First-principles data

- the reaction SiHCH3* → CH3* + SiH* on Si-terminated Mo3Si(110): harmonic transition-state theory on optB88-vdW//rev-vdW-DF2 (remark: the same calculation in rev-vdW-DF2 missed its lab check on barriers) 200 °C forward rate constant, log10(k/s⁻¹) 0.6, 300 °C forward rate constant, log10(k/s⁻¹) 2.7, 400 °C forward rate constant, log10(k/s⁻¹) 4.2, log10(k_rev/s⁻¹) at 300 °C, per site at unit coverages 4.9
- elementary step BH₃* + Cl* → BH₂* + HCl* on Ru(0001): harmonic transition-state theory on rev-vdW-DF2 (remark: this method missed its lab check on barriers; no saddle, and the path may rise further) 200 °C forward rate constant per site at unit coverages, log10(k/s⁻¹) -7.4, 300 °C forward rate constant per site at unit coverages, log10(k/s⁻¹) -3.4, 400 °C forward rate constant per site at unit coverages, log10(k/s⁻¹) -0.6, log10(k_rev/s⁻¹) at 300 °C, per site at unit coverages 12.6